Compound; System; Functional; Remark; Result
amorphous Nb₂₈.₅₇O₇₁.₄₃; Co_Nb, mean over sites, Fermi level at the valence band's top, against fcc Co and bcc Nb; DFT-r2SCAN; "the same calculation in HSE06 failed its lab check; a learned potential made the glass"; "formation energy (charge -2) 10.55 eV; formation energy (charge -3) 12.54 eV; formation energy (charge -4) 15.83 eV"
amorphous Al₄₂.₈₆O₄₂.₈₆N₁₄.₂₉; V_N, mean over sites, Fermi level at the valence band's top, against N2 molecules; DFT-r2SCAN; "the same calculation in HSE06 failed its lab check in oxides; a learned potential made the glass"; formation energy (charge +3) -2.66 eV
amorphous Ta₂₈.₅₇O₇₁.₄₃; Niᵢ, mean over sites, Fermi level at the valence band's top, against fcc Ni; DFT-r2SCAN; "the same calculation in HSE06 failed its lab check; a learned potential made the glass"; formation energy (charge +4) -4.55 eV
amorphous AlN; Ir on Al's site, mean over sites, Fermi level at the valence band's top, against fcc Ir and fcc Al; DFT-r2SCAN; "the same calculation in HSE06 failed its lab check in oxides; a learned potential made the glass"; "formation energy (charge +2) 5.81 eV; formation energy (charge +1) 5.75 eV; formation energy (charge 0) 6.43 eV; formation energy (charge -1) 7.87 eV; formation energy (charge -2) 9.65 eV"
amorphous Zn₂₀Sn₂₀O₆₀; Coᵢ, mean over sites, Fermi level at the valence band's top, against fcc Co; DFT-r2SCAN; "the same calculation in HSE06 failed its lab check; a learned potential made the glass; only 3 of 6 sites gave a value"; formation energy (charge +1) 0.05 eV
amorphous Si4O5N2; Cl on N's site, mean over sites, Fermi level at the valence band's top, against Cl2 molecules and N2 molecules; DFT-r2SCAN; "the same calculation in HSE06 failed its lab check in oxides; a learned potential made the glass; a lower structure may be missing"; "formation energy (charge +2) 0.85 eV; formation energy (charge +1) 1.87 eV; formation energy (charge 0) 2.43 eV; formation energy (charge -1) 6.18 eV"